Computed values

## clean Cu(111) surface, surface Cu atom (bonded to 9 Cu, and to O of the adsorbate; 0.1 Å above the adsorbate-free surface's top heavy atom; one of 3 alike) beside adsorbed atomic O, areal coverage of 1.14 per square nanometer
RPBE ΔSCF on r2SCAN+rVV10 geometries results
Cu 2p3/2 core-level binding energy relative to EF (calibrated against one experimental peak): 932.42 eV
Cu 2p3/2 binding energy shift relative to the substrate peak: -0.39 eV